formula, space group, system, functional, strain energy Es [meV per atom], average in-plane stress (tensile positive) [GPa]
In2CaO4, Fd-3m, "ε_biax = -3.6% in the (001) plane, all other strains zero", r2SCAN+rVV10, 36.01, -12.12